First-principles data

* V6WGe (Amm2, orthorhombic): r²SCAN Drude plasma frequency 3.48 eV, root-mean-square Fermi velocity 2.54 ×10⁵ m/s, resistivity–mean free path product (ρλ) 11.4 ×10⁻¹⁶ Ω m², ħω_p,min 2.86 eV, largest principal plasma frequency 4.15 eV, best-axis ρλ 8.27 ×10⁻¹⁶ Ω m²
* CsMgPuS3 (Cmcm, orthorhombic): r²SCAN+rVV10 ΔE_hull 41 meV/atom, cohesive energy 4.42 eV/atom, mass density 4.74 g cm⁻³, E_form (SOC) -1.811 eV/atom